Au at the Σ5 (310)[001] symmetric tilt grain boundary in bcc Mo, one solute atom per 0.78 nm² | r2SCAN meta-GGA (remark: this method missed its lab check) | energy change on moving the solute from a substitutional site in bulk Mo to the most stable segregation site: -0.91 eV
Pt at the coincidence interface of Mo(110) with O-terminated α-quartz SiO2(0001), one solute atom per 1.19 nm², matched at 17:6 surface cells, rotated by 4.7°, SiO2 strained by -0.9% and -4.3% | DFT (PBEsol) (remark: not checked against measurements; an idealized interface, with no sites tried inside the SiO2; the partner has distorted) | energy change on moving the solute from a substitutional site in bulk Mo to the most stable segregation site: -1.36 eV
Pt-segregated Mo(110)/TiN(001) coincidence interface, solute coverage 1 atom per 0.84 nm², 12:10 coincidence cell, 26.2° rotation, TiN strained -1.9% and -4.1% | DFT (PBEsol) (remark: not checked against measurements; an idealized interface, with no sites tried inside the TiN) | energy change on moving the solute from a substitutional site in bulk Mo to the most stable segregation site: -1.12 eV